Simulation summary

According to r2SCAN, Hf1 O6 Pb2 Sn1 in No. 225 has a ΔH_f of -2.15 eV atom⁻¹.

At the HSE06 level, boron antimonide (BSb) in No. 136 shows a calculated bandgap energy of 1.14 eV.